Simulation summary

Calculations on LiBaScBr6 (space group P-31c) with DFT-HSE06 yield a theoretical minimum direct band gap of 4.75 eV, a theoretical E_gap with SO coupling of 4.58 eV and a theoretical smallest same-k valence-to-conduction gap with SOC of 4.58 eV.
With DFT-r2SCAN, we obtain for ZrPdZn2 (space group Pmmn) a lightness in the CIE L*a*b* color space of 77, a redness (a*) of 0.00, a CIELAB b* (+ yellow, − blue) of 3 and a C* (CIELAB color) of 3.